Calculated properties

Calculations on arsenic at the silicon position (As_Si) in Pd2Ni2SiGe3 (space group Pm, monoclinic) (1/4 substitution) with PBEsol yield a ΔE_sub of 0.54 eV.

Calculations on the (110) surface of RuNiAl2 (space group P4/mmm) (8.4 Å film) with vdW-DF-cx yield a workfunction of 4.71 eV.

Calculations on ZnCdS2 (space group P-4m2, tetragonal) with PBEsol yield a theoretical bandgap energy of 1.36 eV.

Calculations on a neutral oxygen monovacancy (V_O) in a sheet of magnesium titanate (MgTiO3) (supercell of 30 atoms) with PBEsol yield a theoretical largest gap near EF of 3.138 eV and a theoretical gap between the highest occupied and lowest unoccupied levels of 0.051 eV.

Calculations on SnSi5 (space group P3m1, trigonal) with r²SCAN yield a cell length a of 3.976 Å, a c-axis lattice parameter of 9.779 Å, a ρ of 3.214 g/cc, an average distance from each atom to its closest neighbor of 2.386 Å and a shortest distance between non-H atoms of 2.340 Å.

With PBE, we obtain for the (11-20) surface plane of Li2NbBiO6 (space group R-3, rhombohedral) (slab thickness = 7.8 Å) a theoretical bandgap energy of 0.98 eV.

With LDA, we obtain for CsZnBAs2O8 (space group P-1) a ρ of 4.268 g/cc, an average distance from each atom to its closest neighbor of 1.716 Å, a cell length a of 7.552 Å, a cell parameter along the b axis of 7.820 Å, a c-axis lattice parameter of 8.052 Å and an average distance from As to its 4 nearest neighbors of 1.704 Å.

With PBE, we obtain for Ge7Si3 (space group Imm2, orthorhombic) a formation energy from the elements of 0.01 eV per atom.